[PET-OMat-S+D3(BJ) (machine-learned potential)] WMoSSe3 (Cm), (100) plane strained biaxially by -2.4%: energy relative to the unstrained cell = 16.38 meV/atom, mean in-plane stress, positive in tension = -5.842 GPa
[DFT-PBE] RbPbI2Br (Pmmm), started as Pmmm (remark: doubtful: it includes the strain energy of another functional's geometry): formation energy = -1.1 eV per atom